Simulation summary

| Formula | System | Theory | Remark | Result |
|---|---|---|---|---|
| amorphous SiO2 with 4.1 OH per nm² | etch step (*O)3Si(OH) + H3PO4(g) → (*O)2Si(OH)(OPO(OH)2) + *OH (H3PO4 breaking the Si-O back bond), at the Si that starts bonded to O at 1.59, O at 1.62, O at 1.64 and O at 1.65 Å, whose 1.65 Å bond breaks, 1.45 nm² cell | rev-vdW-DF2//r²SCAN+rVV10 | r2SCAN+rVV10 missed its lab check on barriers; a higher saddle may lie on the way; one patch of a glass that a learned potential made; one site of one small amorphous model; the surface is metastable, as it has a lower form | activation energy from the adsorbed state 1.07 eV; energy of the transition state with respect to the infinitely separated reactants -0.32 eV; reverse barrier 0.97 eV |
| H-terminated Si(001)-(2×1) except at the reaction site | reaction SiH3* + H* → SiH2* + H2(g) (elimination from an adsorbed fragment; the group's H leaves with the other site's H) at the two atoms of one dimer (Si-SiH3 and Si-H), surface cell area 2.36 nm² | RPBE//r²SCAN+rVV10 | not checked against measurements | forward activation energy 2.62 eV; energetic span of the reaction path, desorption included (largest rise from any state to a later one) 2.62 eV |